| Crystal | Symmetry | System | Method | E_surf [J/m2] |
|---|---|---|---|---|
| ScGeTe4 | Cmc2_1 | (010) surface plane | r²SCAN | 0.07 |